formula & case & method & remark & result \\
\hline
amorphous SiO2 with 4.1 Si-CH3 per nm² & C atom (in a molecule with no bond to the surface; bonded to 2 H, N and C; one of 4 alike) of intact adsorbed Hf(NEtMe)4, coverage 0.69 per nm² & PBEsol ΔSCF on r²SCAN+rVV10 geometries & not checked against measurements; one small patch, and a learned potential made the glass & core-level C 1s binding-energy shift (relative to C bonded to 2 H, N and C in gaseous Hf(NEtMe)4) -0.75 eV \\
AlN(0001) with every outermost Al atom capped, 75% by NH2 and 25% by NH3 & reaction N-H* + Hf(OiPr)4 → N-Hf(OiPr)3* + iPrOH (Hf(OiPr)4 = tetraisopropoxohafnium), slab cell with a surface area of 1.00 nm² & ωB97M-V//r²SCAN+rVV10 & not checked against measurements; the polar slab has an unscreened field & reaction energy (from the separated reactants to the adsorbed products) -1.88 eV; reaction energy (from the separated reactants to the separated products) -1.44 eV; desorption energy of the gaseous product 0.44 eV \\
dissociation of adsorbed SiHCl into adsorbed SiH and Cl on W(110) & - & optB88-vdW//rev-vdW-DF2 & not checked against measurements & reaction energy (each species adsorbed separately) -0.83 eV \\
bare Co(0001) & C atom (bonded to 3 H and O) of intact adsorbed MeOH, coverage 1.19 per nm² & RPBE ΔSCF on r²SCAN+rVV10 geometries & - & core-level C 1s binding energy (from the Fermi level, calibrated to one measured line) 286.32 eV \\